{"compound": "Sc₂CuSi₃", "space_group": "Fmmm, orthorhombic", "method": "r2SCAN", "C44 [GPa]": 83.6, "C55 [GPa]": 68.0, "C66 [GPa]": 67.3}
{"compound": "KNO", "space_group": "C2/m, monoclinic", "method": "r2SCAN shifted to the HSE06 gap", "calculated E_onset − Eg [eV]": 0.22, "photon energy hν at the 10 per micron onset of direct absorption [eV]": 4.62, "α_direct at λ = 589 nm [per μm]": 0.00, "photovoltaic efficiency limit of a 0.5 μm film from direct optical transitions [%]": 0.0}
{"compound": "Lu₂Zr₂O₇", "space_group": "C2/m, monoclinic", "method": "r2SCAN", "effective hole mass along a direction 34° from the a axis [m_e]": 1.9, "hole eff. mass (34° from ab-plane normal) [m_e]": 3.2, "b-axis hole effective mass [m_e]": 6.8}
{"compound": "C₄H₁₀DyN₃O₁₂", "space_group": "P-1, triclinic", "method": "r2SCAN+rVV10", "C11 [GPa]": 48.2, "C12 [GPa]": 20.0, "C13 [GPa]": 21.9, "C22 [GPa]": 39.3, "C23 [GPa]": 17.8, "C33 [GPa]": 42.4}